DFT results

crystal  symmetry  case  functional  remark  zero phonon line (hole capture at charge -1) [eV]  relaxation energy (hole capture at charge -1) [eV]  emission peak if radiative (hole capture at charge -1) [eV]  emission width at 300 K (hole capture at charge -1) [eV]
Hf3Ni4Bi4  I-42m  O on Bi's site, site 4c at 0 0.5 0  r²SCAN with HSE06 band edges  further charges may be stable  0.39  0.04  0.35  0.11